r2SCAN+rVV10 predicts that CoAg5 [Cmmm, orthorhombic] (remark: not the ground state) has a formation enthalpy of 0.18 eV atom⁻¹. HSE06 predicts that SrEuIr4Ge4 [Cmmm, orthorhombic] has a min. optical phonon freq. at Γ (imag. as negative) of 82.67 cm⁻¹.